Simulation summary

At the vdW-DF-C09 level, InAl2Ga4P4Sb3 (Cm) (remark: doubtful: it includes the strain energy of another functional's geometry) shows an energy of mixing from InGa6P4Sb3 and InAl6P4Sb3 in the Cm structure of -8.726 meV/atom.